Simulation summary

* As2Se3 (C2/m): DFT-HSE06 computed minimum direct band gap 1.14 eV [experiment: As2Se3 (phase not stated): smallest direct gap 2.2 eV (single crystal, optical absorption and photoconduction)]
* β-Be₃N₂: derived from diffusion Monte Carlo on cohesion (with LDA's fixed nodes) and from the RPA on formation and cohesion (on r2SCAN's orbitals) cohesive energy missed by the RPA 0.14 eV atom⁻¹